First-principles data

At the vdW-DF3-opt2 level, cubic Na3SbO4 in No. 218 shows a theoretical bandgap of 2.37 eV.
According to HSE06 hybrid DFT, trigonal AsAl3N2P2 in No. 156 has a theoretical bandgap of 0.00 eV.
According to SOGGA, Ca2CdAsBi in Cmc21 has a theoretical bandgap of 0.17 eV.
According to HSE06 hybrid DFT, triclinic Cd2HgZnS4 (cadmium mercury zinc sulfide) in No. 1 has a theoretical bandgap of 1.65 eV.
According to r2SCAN meta-GGA, cubic Ba2RuCdO6 (barium ruthenium cadmium oxide) in No. 225 (using the Ba2RuZnO6 cell parameters) has a theoretical bandgap of 0.00 eV.
At the HSE06 hybrid DFT level, monoclinic La3AsS3 in No. 11 ([001] axis strained uniaxially by -1.6%) shows a theoretical bandgap of 0.76 eV.
At the HSE06+D3(BJ) level, monoclinic BiIn5S2Te7 in No. 8 shows a theoretical bandgap of 0.54 eV.
At the SCAN0 level, C6H9N3Te2 in P21 shows a theoretical bandgap of 2.66 eV.